Computed values

When an In atom (bonded to 6 O at 2.08 to 2.32 Å) in melt-quenched amorphous InGaZnO4 (quench rate 3 K/ps) (pristine structure from quench run 2) is calculated with r2SCAN meta-GGA (remark: such values missed their lab check, which had only other elements; a learned potential made the glass), the ¹¹⁵In quadrupolar coupling constant C_Q is 184 MHz and the asymmetry parameter η of the electric field gradient tensor is 0.63.